Calculated properties

| Compound | Space group | Case | Functional | Lattice thermal conductivity (a) [W/(m K)] | Lattice thermal conductivity (b) [W/(m K)] | Lattice thermal conductivity (c) [W/(m K)] |
|---|---|---|---|---|---|---|
| tetragonal Ga2 P1 Sb1 | I-42d, tetragonal | temp. 300 K | r2SCAN | 29 | 29 | 26 |